Calculated properties

Q: What does DFT-PBEsol give for the (11-20) face of V2O3 (vanadium sesquioxide) (No. 148) (4.8 Å film)?
A: The ⟨dNN⟩ is 1.862 angstrom, the film thickness (nucleus to nucleus) is 4.378 angstrom and the min. internuclear distance is 1.724 angstrom.

Q: What does DFT (LDA) give for the (100) face of Ca2MoO5 (calcium molybdenum oxide) (No. 5) (12.9 Å film)?
A: The valence band maximum below the vacuum level is 5.6 eV.

Task: estimate the DFT-r2SCAN result for a neutral Pd vacancy (site 1 of 3) in SrPd12 (Immm) (26-atom cell).
Answer: mean outward NN displacement Δr around the defect -0.063 angstrom and maximum displacement of a host atom from its unrelaxed position 0.143 angstrom

Task: estimate the HISS result for the (100) face of Ti-Nb-Rh compound Ti4Nb4Rh (No. 139) (9.6 Å film).
Answer: work function φ 3.3 eV